{"compound": "monoclinic HfO2", "space_group": "P21/c", "system": "C on O's site next to Ta on Hf's site, charge 0, spin 1/2, on the O site with 4 Hf at a mean 2.20 Å, about C1 symmetry, nucleus: O with 3 Hf at 2.14 to 2.24 Å and 1 Ta at 2.22 Å, 2.53 Å from the atom with the most spin", "method": "r2SCAN on HSE06 geometries", "remark": "this charge is never the stable one", "¹⁷O nuclear quadrupole coupling e²Qq/h [MHz]": -1.45, "atomic spin population (Voronoi partitioning) [electrons]": 0.062}
{"compound": "sapphire (Al2O3)", "system": "Ge-on-Al substitution neighboring a Mg-on-Al substitution, charge -1, spin 1/2, about C3 symmetry, nucleus: O with 2 Al at 1.83 to 1.84 Å, 1 Ge at 2.02 Å and 1 Mg at 2.11 Å, 2.02 Å from the atom with the most spin, mean of 3 alike", "method": "r2SCAN on HSE06 geometries", "remark": "this charge is never the stable one", "¹⁷O nuclear quadrupole coupling e²Qq/h [MHz]": 3.29, "atomic spin population (Voronoi partitioning) [electrons]": 0.057}
{"compound": "monoclinic ZrO2", "space_group": "P21/c", "system": "Hf on Zr's site next to Mg on Zr's site, charge -1, spin 1/2, about C1 symmetry, nucleus: O with 1 Hf at 2.05 Å and 2 Zr at 2.08 to 2.21 Å, 2.68 Å from the atom with the most spin", "method": "DD-PBE0 on HSE06 geometries", "remark": "this charge is never the stable one; the sign means little, as η is near 1", "¹⁷O nuclear quadrupole coupling e²Qq/h [MHz]": -1.39}